DFT results

AgHoPb (space group P63mc) / r²SCAN with spin–orbit coupling (remark: The undoped crystal's own electrons and holes change the coefficient by 10 μV/K or more up to 10²⁰ per cm³ at 300 K, up to 10²¹ at 600 K and up to 10²¹ at 900 K, and the second set's often at heavier doping and lower temperature too. Those values, of which some even have their sign reversed, hang on the overlap, and on giving electrons and holes the same relaxation time. r2SCAN can close a real gap) / undoped thermopower at 300 K with ∇T along a: -14 uV/K / undoped thermopower at 600 K with ∇T along a: -26 uV/K / undoped thermopower at 900 K with ∇T along a: -32 uV/K / intrinsic Seebeck coefficient along the c axis at 300 K: -20 uV/K / intrinsic Seebeck coefficient along the c axis at 600 K: -34 uV/K / intrinsic Seebeck coefficient along the c axis at 900 K: -39 uV/K
SSc2Se2 (space group Immm), T = 600 K / r2SCAN / frequency below which phonons contribute 50% of κ_L in 100 nm grains: 84 cm⁻¹ / frequency below which phonons contribute 90% of κ_L in 100 nm grains: 191 cm⁻¹